Simulation summary

| Compound | Space group | System | Method | Remark | Heat of formation [eV/atom] |
|---|---|---|---|---|---|
| ordered Ba0.25Sr0.75LaNSe | P1 | - | DFT-PBEsol | - | -1.60 |
| ordered LiIn2BiSe1.5S0.5 | C2 | - | DFT (LDA) | doubtful: it includes the strain energy of another functional's geometry | -0.50 |
| PdNaKS2 | Cmc21 | - | PET-OMAD-S (machine-learned potential) | - | -0.90 |
| ordered Hf0.5Zr0.5STe | C2/m | 2D slab, layer count 1 | MS-PBEl | doubtful: it includes the strain energy of another functional's geometry | -1.21 |
| ordered LaZr0.25Ti0.75Si | I-42m | - | SCAN+rVV10 | - | -0.60 |
| K2FeNiCl6 | C2 | - | DFT-PBEsol | - | -1.19 |
| MgCd3Te4 | Cm | - | r2SCAN+D3(BJ)-ATM | doubtful: it includes the strain energy of another functional's geometry | -0.66 |
| ordered TiIrSi0.5Ge0.5 | P-6m2 | - | mBEEF | - | -0.84 |
| AuPdCs2O4 | Amm2 | - | r2SCAN+D3(BJ) | - | -0.90 |
| Cu4Pd5V | P4/mmm | - | DFT-r2SCAN | - | -0.16 |
| Mg6Y6Rh2Ag2ZnAu | P-6 | - | DFT-r2SCAN | - | -0.51 |
| HfNb2CN2 | I4mm | - | r2SCAN+SOC | doubtful: it includes the strain energy of another functional's geometry | -1.27 |
| PbSnGa2Au5 | Cm | - | DFT-HSE06 | - | -0.12 |
| VMoS3Se | Cm | 2D slab, layer count 1 | r2SCAN+D3(BJ) | - | -0.88 |
| ordered MoS0.5Se1.5 | Pm | - | DFT (LDA) | doubtful: it includes the strain energy of another functional's geometry | -0.67 |
| InAu6Cu2 | Immm | - | DFT-PBEsol | - | -0.06 |